wurtzite AlN, N-on-Al antisite, spin-polarized, total moment 0 μB at charge state +2 and 1 μB at charge state +1
functional: r²SCAN
mass-weighted atomic displacement between the relaxed +2 and +1 charge states: 2.97 amu^½ Å
largest single-atom relaxation between charge states +2 and +1: 0.52 Å